Calculated properties

- alpha-quartz SiO2, vacant silicon site paired with fluorine at the oxygen position, charge -2, spin 1/2, about C1 symmetry, nucleus: F with 1 Si at 1.57 Å, part of the defect, 2.68 Å from the atom with the most spin: hybrid DFT (HSE06) (remark: HSE06, which gave the structure, may spread the hole too far; in a test radical the isotropic part was over 25% off the all-electron value) Fermi contact hyperfine constant for ¹⁹F -12.1 MHz, ¹⁹F dipolar hyperfine coupling T (A∥ = A_iso + 2T) 2.36 MHz